Simulation summary

crystal & space group & case & functional & remark & result \\
\hline
platinum disulfide & - & two-dimensional structure, in-plane strain: +1%, biaxial & DFT-HSE06 & - & electron affinity 4.37 eV \\
trigonal GaB5N5As & P3m1 & fixed GaB5N5P cell & rev-vdW-DF2 & - & theoretical band gap 0.00 eV \\
cubic Ag3SbTe4 & Pm-3m & - & DFT-PBEsol & - & lattice constant a 5.872 Å; density 7.837 g/cm³; mean distance to the nearest neighbour 2.936 Å \\
monoclinic YScIn2N4 & P2/m & - & DFT-PBEsol & - & density 6.922 g/cm³; mean distance to the nearest neighbour 2.300 Å \\
orthorhombic LaZrNO2 & Pmma & - & MACE-MPA-0 (machine-learned potential) & - & energy of formation -2.71 eV/atom \\
tetragonal ordered CdSe0.5Te0.5 & P-4m2 & - & DFT-PBE & doubtful: it includes the strain energy of another functional's geometry & energy of formation -0.52 eV/atom \\
trigonal ordered CuCl0.5Br0.5 & P3m1 & +1.6% equibiaxial strain in (0001) & GFN1-xTB (tight binding) & - & volume 22.9 Å³/atom \\
cubic CrNbN2 & Fd-3m & - & DFT-HSE06 & - & theoretical band gap 0.00 eV \\